Calculated properties

Compound & Symmetry & Case & Method & Remark & Result \\
\hline
m-hafnium oxide & - & defect pair of N at an interstitial site and a Ti-for-Hf substitution (N$_{\mathrm{i}}$–Ti$_{\mathrm{Hf}}$), charge 0, spin 1/2, about C1 symmetry, nucleus: Ti with 7 O at 1.94 to 2.54 Å and 1 N at 2.04 Å, part of the defect, 2.04 Å from the atom with the most spin & r2SCAN on HSE06 geometries & this charge is never the stable one & net unpaired spin inside the atomic Voronoi polyhedron -0.041 electrons \\
Ge(110), with one H on each top Ge atom & - & etch step (*Ge)(*GeH)Ge(OH)2 + H2O(g) → (*GeH)Ge(OH)3 + *GeH (H2O breaking the Ge-Ge back bond; once the site has reacted with 1 H2O), 1.36 nm² cell & HSE06-D3(BJ)//r2SCAN+rVV10 with a ωB97M-V cluster correction & r2SCAN+rVV10 missed its lab check on barriers & E(TS) − E(adsorbed reactants) 1.25 eV; saddle-point energy relative to the separated-reactant asymptote 0.81 eV; reverse activation energy 1.26 eV \\
low-cristobalite SiO$_2$(101) (single-silanol coverage: 4.9 nm⁻²) & - & band of the bend of OH bonded to Si (mixed with the Si-O stretch of OH bonded to Si; motion of the slab's own bonds; the lower in wavenumber of 2 such; one mode per cell) at the reacting site after the step O-H* + Hf(MeCp)2Me(OMe) → O-Hf(MeCp)Me(OMe)* + MeCpH, 1.6 nm² cell & r2SCAN+rVV10 & such values missed their lab check in r2SCAN+rVV10; the product may have lower forms & band position (harmonic approximation) 977 1/cm \\
gaseous NbF5(NHMe2)⁺ & - & doublet, in loosely held pieces, cation of: (dimethylamine)pentafluoroniobium & ωB97X-D3(BJ) & - & Nb-F distance (min.) 1.821 angstrom; Nb–N distance 4.668 angstrom \\
bare (0001)-oriented Ru & - & band of the Si-H stretch of SiH bonded to three Ru (one mode per cell) at the reacting site before the step Cl* + SiH3* → SiH3Cl (earlier: SiH3Cl dissociates at its bond to Cl), 1.0 nm² cell & PBEsol & not checked against measurements & integrated IR absorption intensity per cell, polarised along the surface normal 22 km/mol \\
tetragonal ditungsten nitride & I4$_1$/amd, #141 & Ni-for-W substitution (Ni$_{\mathrm{W}}$) & r2SCAN & - & Bader charge on Ni -0.04 e; local magnetic moment on Ni 0 μB; defect relaxation volume -0.8 Å^3; closest Ni-N contact 2.19 angstrom; closest Ni-W contact 2.54 angstrom \\
clean TiN(100) & - & one impact of a neutral 50 eV Ar atom, incident at 55° from the normal, on a line that passes 1.00 Å from N at the top and 0.68 Å from Ti 0.2 Å below the top, slab at 0 K & r2SCAN molecular dynamics & not checked against measurements; one trajectory, not a mean & number of unhealed bond breaks in the slab 0.00 \\
alpha-alumina & - & defect pair of a Si-for-Al substitution and a Mg-for-Al substitution (Si$_{\mathrm{Al}}$–Mg$_{\mathrm{Al}}$), in its lowest form at each charge & HSE06 & not checked against measurements & relaxation volume ΔV$_{rel}$ of the +1 charge state, Fermi energy at the valence band edge 2.6 Å^3; Ω$_{rel}$ for q = +1 with E$_F$ at the conduction-band minimum 10.8 Å^3 \\
Ag at the grain boundary of a Σ3 (110) twist bicrystal of bcc Mo & - & 1.19 solute atoms per nm² & RPBE & the same calculation in r2SCAN missed its lab check & E$_{seg}$ at the most stable site (reference: most stable site in bulk Mo, negative = bound) -0.29 eV \\
gaseous InEt(hmds) & - & name: (bis(trimethylsilyl)amido)(ethyl)indium & G0W0@ωB97X-D3(BJ)//ωB97X-D3(BJ) & not checked against measurements & binding energy of the occupied level numbered 25 from the HOMO, degenerate sets counted once 23.7 eV; binding energy of the occupied level numbered 26 from the HOMO, degenerate sets counted once 23.8 eV; binding energy of the occupied level numbered 27 from the HOMO, degenerate sets counted once 24.1 eV; binding energy of the occupied level numbered 28 from the HOMO, degenerate sets counted once 24.7 eV \\
bare (111)-oriented Au & - & gain peak (mostly the antisymmetric C-H stretch of CH3 bonded to Si) in the infrared difference spectrum (after less before, reacting groups only, field normal to the surface, 20 cm-1 line width) of the step SiMe3(NMe2) → SiMe3* + NMe2*, 1.2 nm² cell & r2SCAN+rVV10 & not checked against measurements; the real surface's full reconstruction is left out; the product may have lower forms & integrated absorption intensity A gained per cell, as for one IR line of equal height 13 km/mol \\
C$_2$H$_2$* dissociation to CHC* and H* on C54-phase TiSi$_2$(131) with mixed Si/Ti termination (indexed with a < b < c) & - & - & r2SCAN+rVV10//rev-vdW-DF2 & the same calculation in rev-vdW-DF2 missed its lab check & barrier height from the adsorbed reactant to the transition state 1.48 eV; transition-state energy referenced to the vapor-phase reactant -1.62 eV \\